Computed values

Calculations on Pd3Se (space group Cmcm) with HSE yield a formation energy of -0.31 eV per atom.

Calculations on CaCoRuSi2 (space group P4/nmm) with r²SCAN yield a formation energy of -0.54 eV per atom.

Calculations on Mg6TiO8 (space group Fm-3m) with r²SCAN yield a formation energy of -3.03 eV per atom.

Calculations on GdSc$_{15}$O$_{24}$ (space group R$\bar{3}$, #148) with r²SCAN yield a formation energy of -3.84 eV per atom.

With r²SCAN+rVV10, we obtain for GdFeSb$_{17}$As$_5$S$_{36}$ (space group P1, #1) a formation energy of -0.35 eV per atom.

Calculations on CrNb4V2SiO20 (space group Pm) with r²SCAN+rVV10 yield a formation energy of -2.65 eV per atom.

Calculations on Ni$_2$PtSi$_6$ (space group C2/c, #15) with r²SCAN yield a formation energy of -0.36 eV per atom.

Calculations on Ti$_2$W$_3$SbAs$_9$ (space group C2/m, #12) with r²SCAN yield a formation energy of -0.30 eV per atom.

With r²SCAN, we obtain for Sc$_3$SiSb (space group I4/mmm, #139) a formation energy of -0.80 eV per atom.

Calculations on Zr(TeO$_3$)$_2$ (space group P2$_1$, #4) with r²SCAN yield a formation energy of -1.95 eV per atom.

With r²SCAN+D4, we obtain for Te3S2O15 (space group P-1) a formation energy of -1.04 eV per atom.

With r²SCAN+D4, we obtain for rhombohedral Sb$_2$Te$_3$ a formation energy of -0.13 eV per atom. Experimentally, it has a formation enthalpy of -56.5 kJ/mol, or -0.117 eV/atom (rhombohedral, 298 K).